First-principles data

Crystal & Space group & System & Functional & Remark & Result & experimental value \\
\hline
cubic Cr4 Fe1 Mn1 S8 & F-43m, cubic & - & PBEsol & not the ground state & maximum local spin moment 3.931 Bohr magnetons & - \\
ferroelectric orthorhombic ZrO2 & - & - & PET-OMAD-S (machine-learned potential) & - & lowest ω_opt(Γ) (< 0 if imaginary) 114.0 1/cm & - \\
orthorhombic Nb1 Sc1 Y2 & Pmm2, orthorhombic & - & PET-OMat-S (machine-learned potential) & - & bulk modulus B_0 58 GPa & - \\
hexagonal Bi1 Mn1 & P6_3/mmc, hexagonal & FM spin arrangement & r²SCAN & - & net spin moment 1.89 μ_B/atom & Bi1 Mn1 (P63/mmc): saturation moment per atom = 1.98 μB (0 K) \\
FeCoTi4O8 & F-43m & - & PBEsol & doubtful & D(E) averaged from about 0.4 eV below to about 0.4 eV above E_F 0.918 states/eV per atom; spin polarisation of the electronic states near the Fermi level -21.93 %; maximum local spin moment 3.073 Bohr magnetons & - \\
orthorhombic Cd2 Se1 Te2 Zn1 & Imm2, orthorhombic & (100) biaxial strain, ε = +3% & Stillinger-Weber (force field) & - & energy relative to the unstrained structure 13.82 meV/atom; direction-averaged in-plane stress σ_ip (positive for tension) 2.393 GPa & - \\
rock-salt ZrC & Fm-3m & +1.5% uniaxial strain along [001] & LDA & without LO-TO splitting & highest Γ-point phonon frequency 460 1/cm & unstrained ZrC (Fm-3m): zone-centre TO phonon = 13 THz (zone-centre optical mode, TO and LO not distinguished) \\
monoclinic As1 Bi4 Br1 O4 & C2/m, monoclinic & at 2 GPa & PET-MAD-S 1.6+D3(BJ) (machine-learned potential) & - & cell volume per atom 18.4 A^3/atom & - \\